Simulation summary

tetragonal Cu$_4$ZnS$_4$Te (I$\bar{4}$) was studied in mBEEF, where its atomic volume equals 19.3 Å^3/atom.
Within PET-OMat-S (machine-learned potential), ScPtCoIn (F-43m) is found to have an atomic volume of 16.7 Å^3/atom.